Crystal	Symmetry	System	Theory	Remark	Result
Al1 La1 S3	#167	-	MACE-MPA-0+D3(BJ) (machine-learned potential)	without LO-TO splitting	highest-frequency Γ mode without LO–TO splitting 382 1/cm
Al12 Cu1 Ni1	#148	-1.5% uniaxial strain along [11-20]	BEEF-vdW	-	density of states N(E) averaged over approximately EF ± 0.4 eV 0.393 states/eV per atom